Calculated properties

| Formula | Symmetry | Case | Functional | Remark | Result |
|---|---|---|---|---|---|
| elementary step SiI₂OCH(CH₂N(CH₃)₂)(CH₃)* → SiIOCH(CH₂N(CH₃)₂)(CH₃)* + I* on the nickel-terminated (100) surface of δ-Ni₂Si (lattice parameters b < a < c) | - | - | harmonic transition-state theory on RPBE//rev-vdW-DF2 | - | log10 of the forward rate coefficient in s⁻¹ at 200 °C 10.9; log10 of the forward rate coefficient in s⁻¹ at 300 °C 11.1; log10 of the forward rate coefficient in s⁻¹ at 400 °C 11.3; log₁₀(k_−1/s⁻¹), reverse step, per site with θ = 1 for each reacting adsorbate, T = 300 °C 6.3 |
| perovskite-type BaTiO₃ in which germanium replaces 1 of the titanium atoms in 8 formula units | - | SG R3m, σij = 0 | r2SCAN+rVV10 | not checked against measurements | effective coordination number of Ti 5.4; largest titanium shift from the ideal position 0.16 Å; mean bond distance around Ge 1.959 Å; smallest nearest-neighbor distance around Ge 1.936 Å; effective coordination number of Ge 6; largest germanium shift from the ideal position 0.06 Å |
| amorphous indium zinc oxide with an atomic In:Zn ratio of 1:3 | - | Zn atom (bonded to 4 O; 2.47 Å from the defect) at interstitial H (charge +1; as a hydroxyl; nearest metals Zn at 2.5 Å, Zn at 2.5 Å, Zn at 2.5 Å, Zn at 2.6 Å and Zn at 2.7 Å) | DFT (r2SCAN) | not checked against measurements; a learned potential made the glass; without the cell's charged background, about 0.2 eV higher per unit of positive charge; with the core hole its sign may differ | initial-state Zn 1s binding energy relative to the average for zinc in the defect-free film -0.09 eV; initial-state Zn 1s core-level shift (CLS) from the same atom's binding energy in the pristine structure -0.01 eV |
| interstitial N at the coincidence interface of C54 TiSi2(001) with Si-terminated 3C-SiC(111) | - | one solute atom in 0.59 nm², cells matched 3:7 at the surfaces, in-plane twist 10.7°, SiC strains 1.6% and 1%, abc setting ordered shortest to longest | DFT (r2SCAN) | this method missed its lab check; an idealized interface, with no sites tried inside the SiC | effect of solute on work of separation, per solute atom, Rice-Wang (positive = cohesion-enhancing, negative = embrittling), TiSi₂-side fracture surface carrying the solute 0.32 eV; solute effect on work of separation, ΔW_sep per unit area, solute on the TiSi₂ cleavage surface 0.09 J/m2 |
| diamond cubic Si | Fd-3m, #227 | germanium interstitial, total magnetic moment 0 μB for q = 0 and 1 μB for q = -1 | r2SCAN + one-dimensional multiphonon theory with HSE06 coupling | one charge would lose its carrier to a band; such values missed their lab check badly, and real capture can be far faster | direct nonradiative multiphonon electron capture cross section at room temperature, initial charge state 0 3.2e-15 cm² |
| gaseous CoF2(OH)⁺ | - | sextet, cation of: difluoro(hydroxo)cobalt | ωB97X-D3(BJ) | a ground state's spin is unsure | center–ligand internuclear distance R(Co–F) 1.680 Å; cobalt–oxygen distance 1.993 Å; F–Co–F interatomic angle 148 °; minimum F-Co-O angle 105 °; largest fluorine–cobalt–oxygen bond angle 106 ° |
| the first transition state in the aqueous cleavage of the Si-Si bond of Si(SiH3)2F-SiH3 (a cluster model of silicon) by water | - | 3 further explicit waters, in pure water, associative path; at this point: Si-O forms and 2 H transfers | ωB97M-V/SMD//B3LYP-D4 | - | Si-Si Wiberg bond order (bond to the leaving group) 0.95; IAO-derived charge of the silicon center 0.59 e; leaving-silicon IAO charge 0.36 e; WBI of the forming Si–O bond 0.45 |
| gas-phase dissociative ionization e⁻ + ZrF4(NCMe) → ZrF4⁺ + MeCN + 2 e⁻ | - | NCMe: acetonitrile | ωB97M-V//ωB97X-D3(BJ) | not checked against measurements | thermochemical onset at 0 K 14.57 eV |
| hydroxylated α-cristobalite SiO₂(101) (single silanols, 4.9 OH/nm²) | - | N atom (in C16H41HfN4; bonded to 2 C and Hf; N-C 1.46 Å, N-Hf 2.11 Å) of reacted Hf(NEt2)4 (turned into C16H41HfN4 (with H from the slab, on O)), surface coverage 0.61 nm⁻² | r2SCAN on r2SCAN+rVV10 geometries | other products may be lower | ground-state Bader charge of N -1.27 e; Q_Bader of N (final state, incl. core-hole charge) -1.20 e; adsorbate's uptake of Bader electrons in response to core ionisation (overstates the charge transfer) 0.09 |
| oxygen vacancy in amorphous Ga–Zn–O (Ga:Zn = 1:2) | - | S4 (156-atom structural model) | HSE06 + transition-state theory with r2SCAN prefactors | a learned potential made the glass; not checked against measurements | diffusion activation energy of the defect (charge state +2, 100–400 °C) 1.97 eV; Arrhenius pre-exponential of the diffusivity as log10(D0 in cm²/s), q = +2, T = 100–400 °C 0.5 |
| the gas-phase reaction CH3CH(OH)CH2NCH2 → CH3CHCHNCH2 + H2O | - | - | rev-vdW-DF2//PBE0-D3(BJ) | not checked against measurements | reaction enthalpy at 298 K 33.3 kJ/mol |
| polar o-phase (Pca21) Hf₀.₅Zr₀.₅O₂ (011) film with 8 layers of metal ions and vacuum on both sides | - | polarized along c, alternating planes of hafnium and zirconium, 2 oxygen per 37 Å² of each face exchanged for 2 fluorine apiece | r2SCAN+rVV10 | not checked against measurements | avg. bond length (cation layer no. 1 from the +P surface) 2.053 Å; avg. bond length (cation layer no. 2 from the +P surface) 2.126 Å; avg. bond length (cation layer no. 3 from the +P surface) 2.127 Å; avg. bond length (cation layer no. 4 from the +P surface) 2.128 Å; avg. bond length (cation layer no. 5 from the +P surface) 2.122 Å; avg. bond length (cation layer no. 6 from the +P surface) 2.130 Å |